Nb on Ta's site in amorphous Ta36Si14N50, mean over sites / r2SCAN meta-GGA (remark: not checked against measurements; a learned potential made the glass; only 1 site gave a value) / substitution energy with bulk Nb and bulk Ta as reference states: 0.03 eV
In substituting for one Ni atom at a depth of 3.8 Å in Si-terminated NiSi2(111) / RPBE on rescaled rev-vdW-DF2 geometries (remark: the same calculation in rev-vdW-DF2 missed its lab check on pure metals; metastable, as a structure with a displaced host atom lies over 1 eV lower) / incorporation energy of In in place of Ni (In supplied by gaseous InH3 minus 3/2 H2, removed atom added to the ferromagnetic Ni crystal): 3.05 eV
Cu(111) with one top-layer Cu atom replaced by W / r2SCAN+rVV10 on rescaled rev-vdW-DF2 geometries (remark: the same calculation in rev-vdW-DF2 missed its lab check on pure metals) / substitutional formation energy E_form (W supplied by solid tungsten, Cu removed to solid copper): 2.89 eV / segregation energy E_seg with respect to the same type of site at a depth of 4.1 Å (negative if this site is favoured): 0.53 eV
substitutional Ga on the Si site 0.6 Å below the Ni-terminated δ-Ni2Si(100) surface, indices refer to a cell with b < a < c / BEEF-vdW on rescaled rev-vdW-DF2 geometries (remark: the same calculation in rev-vdW-DF2 missed its lab check on pure metals; the clean slab may be magnetic) / ΔE for host + GaH3(g) → host with Ga in place of one Si + 3/2 H2(g) + Si(s): -0.95 eV